Calculated properties

Fe₄N(100)/Gd₃BiO₃(100) Schottky contact; r2SCAN+rVV10 with HSE06 band edges (remark: this method failed a lab check: a barrier's change between two metals on one substrate; 4f levels left out); φ_Bn: 0.722 eV; φ_Bp: -0.100 eV
Im-3m Na(110) on C2/m NbAs2(10-1); r2SCAN+rVV10; W_sep: 1.22 J/m2; minimum atom–atom distance between film and substrate: 2.85 Å; V_CPD: -2.20 eV